Calculated properties

Within PBEsol, a (110) slab of cubic ScCoPtGa (F4̄3m, cubic) (4.3 Å film) is found to have a mean distance to the nearest neighbour of 2.447 Å, a distance between the film's outermost nuclei of 2.603 Å and a shortest distance between two atoms of 2.367 Å.

Neutral interstitial lithium (Liᵢ) in orthorhombic In₄AlP₄Sb (Imm2, orthorhombic) (30-atom cell, from the pure elements) was studied in PBEsol, where its formation energy equals 0.04 eV.

Within LDA, a (110) slab of tetragonal Nb₂Co₂GaSb (I4̄2d, tetragonal) (6.1 Å film) is found to have a work function of 4.11 eV.

Within PBEsol, a (100) slab of monoclinic CaVAs₂O₈ (C2/m, monoclinic) (8.0 Å film) is found to have an ionization potential of 6.98 eV.

Within LDA, a neutral cadmium-on-zinc antisite defect (Cd_Zn) (site 2 of 2) in monoclinic Mg₃CdZn₂S₆ (Cm, monoclinic) (36-atom cell) is found to have a calculated widest gap near the Fermi level of 1.978 eV and a calculated gap between filled and empty levels of 1.978 eV.

A (110) slab of tetragonal Ag₄Zn₅Al (P4/mmm, tetragonal) (5.9 Å film) was studied in HISS, where its calculated band gap equals 0.00 eV.

Within r2SCAN+rVV10, wurtzite lithium bromide is found to have a calculated band gap of 5.62 eV. Experiment gives LiBr (rock salt, Fm-3m) a band gap of 7.6 eV (mostly low-temperature values).

Within r²SCAN, Ru substituting for Rh (next to 4 Ir and 8 Rh) in IrRh6Zn (P4/mmm) (1 in 24) is found to have a density of states within about 0.4 eV of the Fermi level of 0.990 states/eV per atom.

Ag2Cu7 (I4/mmm) was studied in MACE-MPA-0 (machine-learned potential), where its elastic constant C44 equals 62.39 GPa, its Poisson's ratio (Hill average) equals 0.361, its longitudinal speed of sound in a polycrystal equals 4.223 km/s, its transverse speed of sound in a polycrystal equals 1.971 km/s and its elastic Debye temperature equals 278.1 K.

Within BEEF-vdW, a neutral vacancy on the tungsten sublattice (V_W) (next to 4 Ta and 4 W) in cubic TiTaW₂ (F4̄3m, cubic) (32-atom cell, from the pure elements) (remark: doubtful: it includes the strain energy of another functional's geometry) is found to have a formation energy of 3.47 eV.

Neutral interstitial oxygen (Oᵢ) in cubic PdZn₇ (Fm3̄m, cubic) (32-atom cell, Pd-rich) was studied in r2SCAN+rVV10, where its formation energy equals -1.33 eV.

A magnesium-for-aluminum substitution (Mg_Al) (site 1 of 3) in monoclinic GaAl₃Sb₄ (Cc, monoclinic) (1 in 12) was studied in HSE06, where its substitution energy equals 0.70 eV.